DFT results

rhombohedral NiCr2TiO6 in R3, zirconium replacing titanium, 1 out of 4; PBEsol+DMFT; highest long-lived on-site d-electron moment in the paramagnetic (PM) phase: 2.911 Bohr magnetons; largest instantaneous d-shell moment m_inst: 3.056 Bohr magnetons
orthorhombic Fe4CoNiSn6 in Immm; PBEsol+DMFT; highest long-lived on-site d-electron moment in the paramagnetic (PM) phase: 1.160 Bohr magnetons; largest instantaneous d-shell moment m_inst: 1.997 Bohr magnetons; effective mass enhancement: 2.859
cubic MnAl in Pm-3m, magnesium replacing aluminum, 1 out of 16; PBEsol+DMFT; highest long-lived on-site d-electron moment in the paramagnetic (PM) phase: 2.629 Bohr magnetons; largest instantaneous d-shell moment m_inst: 3.000 Bohr magnetons
V2CS in R-3m, P substituting for S, 1 in 7; PBEsol+DMFT; highest long-lived on-site d-electron moment in the paramagnetic (PM) phase: 0.203 Bohr magnetons; largest instantaneous d-shell moment m_inst: 1.799 Bohr magnetons
Ni3GeS4 in I-42m; PBEsol+DMFT; highest long-lived on-site d-electron moment in the paramagnetic (PM) phase: 0.246 Bohr magnetons; largest instantaneous d-shell moment m_inst: 1.066 Bohr magnetons
tetragonal CaCoB in P4/nmm; PBEsol+DMFT; highest long-lived on-site d-electron moment in the paramagnetic (PM) phase: 0.042 Bohr magnetons; largest instantaneous d-shell moment m_inst: 1.381 Bohr magnetons; effective mass enhancement: 1.088
tetragonal LiVO2 in I41/amd; PBEsol+DMFT; highest long-lived on-site d-electron moment in the paramagnetic (PM) phase: 1.640 Bohr magnetons; largest instantaneous d-shell moment m_inst: 2.069 Bohr magnetons
Sc2Co3Pt in P63/mmc, neutral Co-on-Pt antisite, 36-atom cell; PBEsol+DMFT; highest long-lived on-site d-electron moment in the paramagnetic (PM) phase: 0.370 Bohr magnetons; largest instantaneous d-shell moment m_inst: 1.493 Bohr magnetons
orthorhombic YNiO3(001) in Pnma, film thickness 5.1 Å; PBEsol+DMFT; highest long-lived on-site d-electron moment in the paramagnetic (PM) phase: 0.990 Bohr magnetons; largest instantaneous d-shell moment m_inst: 1.369 Bohr magnetons
rhombohedral Mg2InCr3S8 in R-3m, zinc replacing chromium, 1 out of 6; PBEsol+DMFT (remark: not the ground state); highest long-lived on-site d-electron moment in the paramagnetic (PM) phase: 3.136 Bohr magnetons; largest instantaneous d-shell moment m_inst: 3.341 Bohr magnetons
cubic CoAl2 in Fm-3m; PBEsol+DMFT; highest long-lived on-site d-electron moment in the paramagnetic (PM) phase: 0.131 Bohr magnetons; largest instantaneous d-shell moment m_inst: 1.304 Bohr magnetons; effective mass enhancement: 1.256
wurtzite CdTe, manganese replacing cadmium, 1 out of 18; PBEsol+DMFT; highest long-lived on-site d-electron moment in the paramagnetic (PM) phase: 4.821 Bohr magnetons; largest instantaneous d-shell moment m_inst: 4.840 Bohr magnetons
orthorhombic Hf3GaC in Cmcm, manganese replacing hafnium (14-fold site), with 16.7% manganese; PBEsol+DMFT; highest long-lived on-site d-electron moment in the paramagnetic (PM) phase: 2.138 Bohr magnetons; largest instantaneous d-shell moment m_inst: 2.752 Bohr magnetons
MnSi2, thin film exposing the (001) face, roughly 15 angstroms thick; PBEsol+DMFT; highest long-lived on-site d-electron moment in the paramagnetic (PM) phase: 0.888 Bohr magnetons; largest instantaneous d-shell moment m_inst: 2.001 Bohr magnetons; effective mass enhancement: 2.503
D022 TiAl3; PBEsol+DMFT; highest long-lived on-site d-electron moment in the paramagnetic (PM) phase: 0.132 Bohr magnetons; largest instantaneous d-shell moment m_inst: 1.668 Bohr magnetons
Rb2TiF5 in Immm, (010) surface, 6.3 Å film; PBEsol+DMFT; highest long-lived on-site d-electron moment in the paramagnetic (PM) phase: 0.977 Bohr magnetons; largest instantaneous d-shell moment m_inst: 1.204 Bohr magnetons
MoCo5 in P-62m, (10-10) surface, 3.8 Å film; PBEsol+DMFT; highest long-lived on-site d-electron moment in the paramagnetic (PM) phase: 1.156 Bohr magnetons; largest instantaneous d-shell moment m_inst: 1.839 Bohr magnetons; effective mass enhancement: 3.248
cubic NbFeCo4 in F-43m, neutral cobalt monovacancy, 24-atom simulation cell; PBEsol+DMFT; highest long-lived on-site d-electron moment in the paramagnetic (PM) phase: 2.420 Bohr magnetons; largest instantaneous d-shell moment m_inst: 2.680 Bohr magnetons
tetragonal Ta2NbO6 in P42/mnm, neutral niobium monovacancy, 36-atom simulation cell; PBEsol+DMFT; highest long-lived on-site d-electron moment in the paramagnetic (PM) phase: 0.308 Bohr magnetons; largest instantaneous d-shell moment m_inst: 1.423 Bohr magnetons
tetragonal La2Pd2PAsO2 in P4mm, tin replacing arsenic, 1 out of 4; PBEsol+DMFT; highest long-lived on-site d-electron moment in the paramagnetic (PM) phase: 0.035 Bohr magnetons; largest instantaneous d-shell moment m_inst: 0.793 Bohr magnetons
HfNb3C4 in Cmmm; PBEsol+DMFT; highest long-lived on-site d-electron moment in the paramagnetic (PM) phase: 0.070 Bohr magnetons; largest instantaneous d-shell moment m_inst: 1.651 Bohr magnetons
Zn3V2O8 in R-3m; PBEsol+DMFT; highest long-lived on-site d-electron moment in the paramagnetic (PM) phase: 0.000 Bohr magnetons; largest instantaneous d-shell moment m_inst: 1.480 Bohr magnetons
trigonal ScAl2Si2 in P-3m1, manganese replacing scandium, with 11.1% manganese; PBEsol+DMFT; highest long-lived on-site d-electron moment in the paramagnetic (PM) phase: 3.627 Bohr magnetons; largest instantaneous d-shell moment m_inst: 3.744 Bohr magnetons
monoclinic Y6CoNiTe2 in Pm; PBEsol+DMFT; highest long-lived on-site d-electron moment in the paramagnetic (PM) phase: 0.127 Bohr magnetons; largest instantaneous d-shell moment m_inst: 1.442 Bohr magnetons; effective mass enhancement: 1.064